| formula | space group | case | functional | result |
|---|---|---|---|---|
| WPb3O6 | Fm-3m | at 6 GPa | DFT-r2SCAN | a 8.479 angstrom; D_calc 9.822 g/cm3; average nearest-neighbor distance ⟨dNN⟩ 2.167 angstrom; smallest first-neighbour distance of lead 2.336 angstrom; maximum distance from Pb to its first-shell neighbors 3.006 angstrom; ΔV/V -4.398 % |
| PdPt2IrSi4 | Pm | +2% equibiaxial strain in (010) | DFT-r2SCAN | a 5.618 angstrom; lattice parameter b 3.476 angstrom; c 6.146 angstrom; D_calc 11.08 g/cm3; average nearest-neighbor distance ⟨dNN⟩ 2.426 angstrom; smallest first-neighbour distance of platinum 2.424 angstrom |
| Hf2TeSH2Br2 | Pm | - | HSE06+D3 | a 6.140 angstrom; lattice parameter b 3.565 angstrom; c 7.431 angstrom; D_calc 7.194 g/cm3; average nearest-neighbor distance ⟨dNN⟩ 2.372 angstrom; conventional unit-cell parameter β 105.7 deg |
| Ni2CuIn2 | P-3m1 | +3% biaxial strain in the (0001) plane | DFT-r2SCAN | a 4.274 angstrom; c 5.198 angstrom; D_calc 8.292 g/cm3; average nearest-neighbor distance ⟨dNN⟩ 2.523 angstrom; smallest first-neighbour distance of copper 2.581 angstrom; maximum distance from Cu to its first-shell neighbors 2.581 angstrom |
| C12H9NOS2 | P21/c | - | HSE06+D3 | a 6.801 angstrom; lattice parameter b 7.376 angstrom; c 22.12 angstrom; D_calc 1.484 g/cm3; average nearest-neighbor distance ⟨dNN⟩ 1.203 angstrom; conventional unit-cell parameter β 94.08 deg |
| Bi2FeCoO8 | Cmmm | - | DFT-r2SCAN | a 6.513 angstrom; lattice parameter b 6.532 angstrom; c 6.569 angstrom; D_calc 7.852 g/cm3; average nearest-neighbor distance ⟨dNN⟩ 1.928 angstrom; smallest first-neighbour distance of cobalt 1.871 angstrom |
| Ga2ZnCoSr | P4/mmm | - | DFT-r2SCAN | a 4.567 angstrom; c 4.697 angstrom; D_calc 5.956 g/cm3; average nearest-neighbor distance ⟨dNN⟩ 2.486 angstrom |
| Cd3Be2Se4Te | R3m | +2% uniaxial strain along [0001] | DFT-HSE06 | a 4.072 angstrom; c 52.95 angstrom; D_calc 5.232 g/cm3; average nearest-neighbor distance ⟨dNN⟩ 2.486 angstrom; smallest first-neighbour distance of beryllium 2.226 angstrom; maximum distance from Be to its first-shell neighbors 2.445 angstrom |